First-principles data

SevenNet-0 (machine-learned potential) gives Hf2TiTaN (P4/mmm) a mean atomic volume of 17.3 Å^3/atom.

PET-OMAD-S (machine-learned potential) predicts that CdHg4S2Se3 (R3m) has a bulk modulus of 53 GPa.

PBEsol gives LaAlWO6 (P312) (remark: doubtful: two programs disagree under PBEsol) an extraordinary minus ordinary refractive index of -0.044.

PET-MAD-S 1.6 (machine-learned potential) predicts that Zn2SnSiSb3P (P1) has a mean atomic volume of 27.0 Å^3/atom.

PBEsol predicts that Pd5Ag3 (Cmmm) (+0.8% uniaxial deformation along [010]) has a density of states N(E) averaged over approximately EF ± 0.2 eV of 0.826 states/eV per atom, an E(ε) − E(0) of 0.238 meV atom⁻¹ and a stress along the uniaxial loading direction (positive for tension) of 0.737 GPa.

r2SCAN predicts that WTiPd4 (P4/mmm) has a density of states N(E) averaged over approximately EF ± 0.2 eV of 0.812 states/eV per atom, a Drude plasma energy ħω_p averaged over directions of 5.329 eV, a Drude ħω_p (ab-plane component) of 6.054 eV, an unscreened plasma frequency along c of 3.448 eV, a bulk resistivity × MFP, directional mean of 8.701 10⁻¹⁶ Ω m² and a (ρλ)_ab of 6.804 10⁻¹⁶ Ω m².

PET-OMAD-S (machine-learned potential) predicts that SrPdH4 (Immm) has a bulk modulus of 40 GPa.

PET-MAD-S 1.6 (machine-learned potential) predicts that Li2CdSnS3Se (Cm) has a mean atomic volume of 23.5 Å^3/atom.

HSE06 gives Y6Al2O (Fm-3m) a theoretical VBM–CBM gap of 0.00 eV.

LDA gives wurtzite AlP (P63mc) a mean atomic volume of 20.0 Å^3/atom.

r2SCAN gives Rb2In2PbSn (P4mm) ([001], [110] shear strain component = +5.4%) (remark: without LO-TO splitting) a top zone-centre optical mode of 137 1/cm.

PET-OMAD-S (machine-learned potential) gives Ti5Rh (P4/mmm) a lowest q = 0 optical phonon frequency ν_opt (minus sign if imaginary) of 107.8 1/cm.